Calculated properties

## antiparallel MoS2/WS2 van der Waals bilayer with stacking sequence AbA/BaB (bottom layer first), sites lettered from the bottom, anions in capitals, strained to a common lattice
rev-vdW-DF2 in Quantum ESPRESSO on VASP's geometries results
remark: not checked against measurements
electrostatic potential step (vacuum above minus below): 35.1 mV

## bilayer of WSSe (S-W-Se from the bottom) on MoSSe (Se-Mo-S from the bottom) midway between AbA BaB and AbA CbC stacking, sites lettered from the bottom, anions in capitals, strained to a common lattice
HSE06-D3(BJ) on r2SCAN+rVV10 geometries results
remark: not checked against measurements
electrostatic potential step (vacuum above minus below): -12.6 mV

## bilayer of α-In2Se3 (fourfold side up) on α-In2Se3 (fourfold side down) in AbBcA BcAaB stacking, sites lettered from the bottom, anions in capitals
rev-vdW-DF2 in Quantum ESPRESSO on VASP's geometries results
remark: not checked against measurements
electrostatic potential step (vacuum above minus below): 0.3 mV

## an antiparallel bilayer of InSe in AbbA BaaB stacking, sites lettered from the bottom, anions in capitals
rev-vdW-DF2 in Quantum ESPRESSO on VASP's geometries results
remark: not checked against measurements
electrostatic potential step (vacuum above minus below): -0.3 mV

## 5-layer stack of GaS in AbbA CaaC AbbA CaaC AbbA stacking, sites lettered from the bottom, anions in capitals
HSE06-D3(BJ) on r2SCAN+rVV10 geometries results
remark: not checked against measurements
electrostatic potential step (vacuum above minus below): 0.0 mV
out-of-plane 2D polarization (positive upward): 0.000 pC/m

## bilayer 3R-WS2 with stacking sequence AbA-BcB from bottom to top, at -1% biaxial strain, sites lettered from the bottom, anions in capitals
optB86b-vdW results
remark: not checked against measurements
electrostatic potential step (vacuum above minus below): -53.8 mV
interlayer shear mode of rigid layers: 16.9 cm-1
interlayer breathing mode of rigid layers: 28.9 cm-1
splitting of the top two valence bands at K: 60 meV
mean electrostatic potential at the upper layer's atoms minus the lower's: -52.4 mV

## a 5-layer stack of MoS2 in AbA CaC BcB CaC AcA stacking, sites lettered from the bottom, anions in capitals
HSE06-D3(BJ) on r2SCAN+rVV10 geometries results
remark: not checked against measurements
electrostatic potential step (vacuum above minus below): 50.7 mV
out-of-plane 2D polarization (positive upward): 0.449 pC/m

## parallel bilayer of boron phosphide on WS2 in AbA Ca stacking, sites lettered from the bottom, anions in capitals, strained to a common lattice
HSE06-D3(BJ) on r2SCAN+rVV10 geometries results
remark: not checked against measurements
electrostatic potential step (vacuum above minus below): 100.7 mV

## a bilayer of WSSe (Se-W-S from the bottom) on MoSe2 in AbA AcA stacking, sites lettered from the bottom, anions in capitals, strained to a common lattice
rev-vdW-DF2 results
remark: not checked against measurements
electrostatic potential step (vacuum above minus below): -691.9 mV

## antiparallel bilayer of PtS2 on H-MoTe2 in AbA CbA stacking, sites lettered from the bottom, anions in capitals, strained to a common lattice
optB86b-vdW results
remark: not checked against measurements
electrostatic potential step (vacuum above minus below): -394.7 mV
interlayer shear mode of rigid layers: 17.5 cm-1
interlayer breathing mode of rigid layers: 23.8 cm-1

## a parallel bilayer of MgCl2 on H-MoTe2 in AbA AbC stacking, sites lettered from the bottom, anions in capitals, strained to a common lattice
rev-vdW-DF2 results
remark: not checked against measurements
electrostatic potential step (vacuum above minus below): 104.2 mV

## 2L H-MoTe2 (parallel, AbA BcB), under a vertical pressure of 4 GPa, sites lettered from the bottom, anions in capitals
optB86b-vdW results
remark: not checked against measurements
electrostatic potential step (vacuum above minus below): -102.4 mV
interlayer shear mode of rigid layers: 25.7 cm-1
interlayer breathing mode of rigid layers: 40.7 cm-1
splitting of the top two valence bands at K: 129 meV
mean electrostatic potential at the upper layer's atoms minus the lower's: -96.1 mV

## bilayer of H-MoSTe (S-Mo-Te from the bottom) on WSe2 in AbA AcA stacking, sites lettered from the bottom, anions in capitals, strained to a common lattice
optB86b-vdW results
remark: not checked against measurements
electrostatic potential step (vacuum above minus below): 1377.5 mV

## a parallel bilayer of SnS2 on HfS2 midway between AbC AbC and AbC BcA stacking, sites lettered from the bottom, anions in capitals, strained to a common lattice
HSE06-D3(BJ) on r2SCAN+rVV10 geometries results
remark: not checked against measurements
electrostatic potential step (vacuum above minus below): -12.0 mV

## parallel bilayer of GaSe-type AlS on H-MoTe2 in AbA AbbA stacking, sites lettered from the bottom, anions in capitals, strained to a common lattice
rev-vdW-DF2 results
remark: not checked against measurements
electrostatic potential step (vacuum above minus below): 27.0 mV